We ran GGA-PBE on CdTl$_2$SnSb$_4$ in Cm and found that its calculated band-gap energy is 0.0 eV.
When AlSn in Pm$\bar{3}$m is calculated with GGA-PBE, the calculated band-gap energy is 0.0 eV.
We ran r²SCAN on YMoSi in P4/nmm and found that its calculated band-gap energy is 0.0 eV.
We ran GLLB-SC on cinnabar-type HgSe in P3221 and found that its calculated band-gap energy is 1.8 eV. In the lab, HgSe (F-43m) shows a band gap of 0.0 eV (zero-gap material).